Simulation summary

1. hexagonal Cr2AlC (0001) on a tetragonal ThOS (001) substrate: r2SCAN+rVV10 (remark: this method failed a lab check: work of separation) interfacial work of separation 2.44 J m-2